Simulation summary

crystal  case  theory  remark  segregation energy ΔE<sub>seg</sub> from a bulk Mo substitutional site (negative if bound) [eV]
Si at the Σ13 (431)[-111] symmetric tilt grain boundary in bcc Mo  most stable interstitial site, one solute atom per 1.01 nm²  r²SCAN  this method missed its lab check  0.23